First-principles data

A surface Re atom (bonded to 9 Re, and to N of the adsorbate; 0.1 Å above the adsorbate-free surface's top heavy atom; one of 2 alike) beside the adsorbed product of the step SiMe3(NMe2) → SiMe3* + NMe2* on adsorbate-free Re (0001) facet (surface coverage 0.95 nm⁻²) was studied in r2SCAN+rVV10 (remark: the product may have lower forms), where its shortest bond length Re-Re equals 2.63 Å, its longest bond length Re-Re equals 2.80 Å and its bond length Re-N (to the adsorbate) equals 2.19 Å.